Computed values

Ga2AlAs3 (P3m1, no. 156), (11-20) slab, 4.0 Å film by PBEsol -> CBM depth below vacuum 3.75 eV
PbAl2HfO6 (P-3m1, no. 164), (11-20) slab, 5.2 Å film by PBE -> average distance from each atom to its closest neighbor 1.907 angstrom, separation of the film's two opposite outermost atomic planes 3.850 angstrom, minimum nearest-neighbour distance 1.718 angstrom
AgCrSe2 (R3m, no. 160), (11-20) slab, 3.8 Å film by PET-OMat-S (machine-learned potential) -> surface energy 0.28 J m⁻²
AlBr3 (C2/m, no. 12), sheet, 1 layer by PBE+D3(BJ) -> average distance from each atom to its closest neighbor 2.512 angstrom, vertical distance between the top and bottom atoms 2.896 angstrom, length of lattice vector a 6.351 angstrom
Cd2Zn2Se3Te (Pmm2, no. 25), P dopant on a Se site (site 2 of 2), 1 in 12 by PBE (remark: doubtful) -> energy of substitution 1.70 eV
CuAl (R-3m, no. 166), (11-20) slab, 6.9 Å film by WC -> workfunction 4.28 eV
orthorhombic BaSi2, N dopant on a Si site (site 3 of 3), 1 in 16 by PBE (remark: doubtful) -> M_tot per cell 0.124 μB, largest on-site spin moment 0.005 μB
Ir2RhCo9 (P-62m, no. 189) by r2SCAN -> DOS within ~0.4 eV of E_F 0.884 states/eV per atom, spin polarisation of the electronic states near the Fermi level -54.16 %, largest on-site spin moment 1.970 μB